Formula & Symmetry & Functional & Result \\
\hline
Y2Pt4Al3Si & P-4m2 & r2SCAN & partial DOS of Y 4d states at EF per eV and Y atom 0.57; partial DOS of Pt 5d states at EF per eV and Pt atom 0.16; partial DOS of Al 3p states at EF per eV and Al atom 0.31; partial DOS of Si 3p states at EF per eV and Si atom 0.16 \\
Ca3CuAg & P21/m & r2SCAN & partial DOS of Ca 3d states at EF per eV and Ca atom 0.54; partial DOS of Cu 3d states at EF per eV and Cu atom 0.058; partial DOS of Ag 4d states at EF per eV and Ag atom 0.025 \\
Y4Ru3Rh & P4/mmm & r2SCAN & partial DOS of Y 4d states at EF per eV and Y atom 0.35; partial DOS of Ru 4d states at EF per eV and Ru atom 0.51; partial DOS of Rh 4d states at EF per eV and Rh atom 0.35 \\
O3-lithium titanium disulfide & - & r2SCAN & partial DOS of Ti 3d states at EF per eV and Ti atom 0.78; partial DOS of S 3p states at EF per eV and S atom 0.078 \\
Pt8Cu2Al & C2/m & r2SCAN & partial DOS of Pt 5d states at EF per eV and Pt atom 0.77; partial DOS of Cu 3d states at EF per eV and Cu atom 0.23; partial DOS of Al 3p states at EF per eV and Al atom 0.15 \\
SrAuSb & P-6m2 & r2SCAN+rVV10 & partial DOS of Sr 4d states at EF per eV and Sr atom 0.35; partial DOS of Au 5d states at EF per eV and Au atom 0.030; partial DOS of Sb 5s states at EF per eV and Sb atom 0.005; partial DOS of Sb 5p states at EF per eV and Sb atom 0.10 \\
Hf6Fe5Zn & Immm & r2SCAN & partial DOS of Hf 5d states at EF per eV and Hf atom 0.43; partial DOS of Fe 3d states at EF per eV and Fe atom 0.47; partial DOS of Zn 3d states at EF per eV and Zn atom 0.019 \\
vulcanite copper monotelluride & Pmmn & r2SCAN+rVV10 & partial DOS of Cu 3d states at EF per eV and Cu atom 0.17; partial DOS of Te 5s states at EF per eV and Te atom 0.015; partial DOS of Te 5p states at EF per eV and Te atom 0.50 \\
La5Ga2 & Ibam & r2SCAN & partial DOS of La 5d states at EF per eV and La atom 1.04; partial DOS of La 4f states at EF per eV and La atom 0.11; partial DOS of Ga 4s states at EF per eV and Ga atom 0.024; partial DOS of Ga 4p states at EF per eV and Ga atom 0.36 \\
NdCoGe2 & Cmcm & r2SCAN & partial DOS of Nd 5d states at EF per eV and Nd atom 0.39; partial DOS of Co 3d states at EF per eV and Co atom 0.68; partial DOS of Ge 4s states at EF per eV and Ge atom 0.028; partial DOS of Ge 4p states at EF per eV and Ge atom 0.18 \\
CsEuFeO3 & Cmcm & r2SCAN+U & partial DOS of Eu 5d states at EF per eV and Eu atom 0.061; partial DOS of Eu 4f states at EF per eV and Eu atom 2.05; partial DOS of Fe 3d states at EF per eV and Fe atom 0.20; partial DOS of O 2p states at EF per eV and O atom 0.049 \\
Sc6PdCu5 & Cmmm & r2SCAN & partial DOS of Sc 3d states at EF per eV and Sc atom 0.76; partial DOS of Pd 4d states at EF per eV and Pd atom 0.13; partial DOS of Cu 3d states at EF per eV and Cu atom 0.11 \\
BaIn6 & Cmcm & r2SCAN & partial DOS of Ba 5d states at EF per eV and Ba atom 0.28; partial DOS of In 5s states at EF per eV and In atom 0.040; partial DOS of In 5p states at EF per eV and In atom 0.18 \\
Ba4PdSI2 & P2/m & r2SCAN+rVV10 & partial DOS of Ba 5d states at EF per eV and Ba atom 0.79; partial DOS of Pd 4d states at EF per eV and Pd atom 0.087; partial DOS of S 3p states at EF per eV and S atom 0.060; partial DOS of I 5p states at EF per eV and I atom 0.041 \\
Mg2Pd2Zn3 & C2/m & r2SCAN & partial DOS of Pd 4d states at EF per eV and Pd atom 0.11; partial DOS of Zn 3d states at EF per eV and Zn atom 0.005 \\
La2YAs3 & I4/mmm & r2SCAN+rVV10 & partial DOS of La 5d states at EF per eV and La atom 0.038; partial DOS of La 4f states at EF per eV and La atom 0.012; partial DOS of Y 4d states at EF per eV and Y atom 0.029; partial DOS of As 4s states at EF per eV and As atom 0.00; partial DOS of As 4p states at EF per eV and As atom 0.044 \\
Mg2Ag3Ga4 & C2/m & r2SCAN & partial DOS of Ag 4d states at EF per eV and Ag atom 0.060; partial DOS of Ga 4s states at EF per eV and Ga atom 0.089; partial DOS of Ga 4p states at EF per eV and Ga atom 0.35 \\
LaRhIn4 & Pmma & r2SCAN & partial DOS of La 5d states at EF per eV and La atom 0.51; partial DOS of La 4f states at EF per eV and La atom 0.11; partial DOS of Rh 4d states at EF per eV and Rh atom 0.32; partial DOS of In 5s states at EF per eV and In atom 0.066; partial DOS of In 5p states at EF per eV and In atom 0.13 \\
ScPdGa3 & Pm-3m & r2SCAN & partial DOS of Sc 3d states at EF per eV and Sc atom 0.77; partial DOS of Pd 4d states at EF per eV and Pd atom 0.31; partial DOS of Ga 4s states at EF per eV and Ga atom 0.046; partial DOS of Ga 4p states at EF per eV and Ga atom 0.25 \\
Ca3Au9Zn2 & Immm & r2SCAN & partial DOS of Ca 3d states at EF per eV and Ca atom 0.33; partial DOS of Au 5d states at EF per eV and Au atom 0.064; partial DOS of Zn 3d states at EF per eV and Zn atom 0.005 \\
LaPtGa2Al & Imm2 & r2SCAN & partial DOS of La 5d states at EF per eV and La atom 0.75; partial DOS of La 4f states at EF per eV and La atom 0.10; partial DOS of Pt 5d states at EF per eV and Pt atom 0.21; partial DOS of Ga 4s states at EF per eV and Ga atom 0.034; partial DOS of Ga 4p states at EF per eV and Ga atom 0.30; partial DOS of Al 3p states at EF per eV and Al atom 0.37 \\
CaLa3S4 & Pm-3m & r2SCAN+rVV10 & partial DOS of Ca 3d states at EF per eV and Ca atom 0.36; partial DOS of La 5d states at EF per eV and La atom 0.70; partial DOS of La 4f states at EF per eV and La atom 0.17; partial DOS of S 3p states at EF per eV and S atom 0.049 \\
Ba3CaZn4 & P4/mmm & r2SCAN & partial DOS of Ba 5d states at EF per eV and Ba atom 0.97; partial DOS of Ca 3d states at EF per eV and Ca atom 0.72; partial DOS of Zn 3d states at EF per eV and Zn atom 0.006 \\
Sc6IrZn5 & Cmmm & r2SCAN & partial DOS of Sc 3d states at EF per eV and Sc atom 0.79; partial DOS of Ir 5d states at EF per eV and Ir atom 0.12; partial DOS of Zn 3d states at EF per eV and Zn atom 0.015 \\